First-principles data

| compound | case | functional | remark | thermochemical threshold E<sub>th</sub>(0 K) [eV] |
|---|---|---|---|---|
| gas-phase dissociative ionization e⁻ + AlMe(nBu) → AlMe + nBu⁺ (rearranged) + 2 e⁻ | - | PBE0-D3(BJ)//ωB97X-D3(BJ) | not checked against measurements | 8.81 |
| e + Rh(O)H<sub>2</sub> → H + Rh(O)H+ + 2e (dissociative ionization, gas phase) | - | B2GP-PLYP-D3(BJ)//ωB97X-D3(BJ) | not checked against measurements | 11.59 |
| gas-phase ion-pair formation e⁻ + HNEt2 → CH3CH2NHCH2CH2⁺ (rearranged) + H⁻ + e⁻ | parent molecule: diethylamine | r2SCAN-D4//ωB97X-D3(BJ) | not checked against measurements | 8.28 |
| gas-phase dissociative ionization e⁻ + CuMe2 → CuMe⁺ + CH3 + 2 e⁻ | - | ωB97M-V//ωB97X-D3(BJ) | not checked against measurements; the double hybrid and the other functionals disagree | 9.79 |